DFT results

Q: What does r²SCAN+rVV10 give for the (100) surface of Sr2IrNiO6 (I4/m) (5.5 Å film) (remark: doubtful: the gap is so narrow that the bands may be crossed or inverted)?
A: The calculated band gap is 0.10 eV.